cubic EuHg(1 1 0) surface (Pm-3m, No. 221), 10.7 Å film by HISS => total magnetic moment per atom 3.71 μ_B/atom
cubic MnAu₂Ga (Fm-3m, No. 225) by WC => total magnetic moment per atom 0.99 μ_B/atom
cubic Sc₂CoGa(1 1 0) surface (Fm-3m, No. 225), 4.5 Å film by SOGGA (remark: not the ground state) => total magnetic moment per atom 0.00 μ_B/atom
orthorhombic FeCoPt₂O₆ (Cmmm, No. 65) by DFT-HSE06 => total magnetic moment per atom 0.50 μ_B/atom
orthorhombic BaMnF₄ (Cmc2₁, No. 36) by LDA+U (remark: not the ground state) => total magnetic moment per atom 0.83 μ_B/atom
FeRhPd (P4/nmm) by PBEsol+SOC => total magnetic moment per atom 1.02 μ_B/atom
monoclinic PtNi₃ (C2/m, No. 12) by DFT-PBEsol => total magnetic moment per atom 0.56 μ_B/atom [lab value: Ni0.75Pt0.25 (alloy): saturation moment per atom 0.44 μB]
monoclinic La₃FeAu(0 1 0) surface (C2/m, No. 12), 5.7 Å film by WC => total magnetic moment per atom 0.00 μ_B/atom
cubic Ba₂FeNbO₆ (Fm-3m, No. 225) by BLYP (remark: not the ground state) => total magnetic moment per atom 0.50 μ_B/atom
orthorhombic FeCo₃Pd₃(0 1 0) surface (Imm2, No. 44), 7.1 Å film by DFT-PBEsol => total magnetic moment per atom 1.35 μ_B/atom
YFeGe (I4/mmm), (100) surface, 6.0 Å film by DFT-r2SCAN => total magnetic moment per atom 0.63 μ_B/atom
tetragonal GdPt₂Ge₂(1 0 0) surface (P4/nmm, No. 129), 8.5 Å film by DFT-HSE06 => total magnetic moment per atom 1.41 μ_B/atom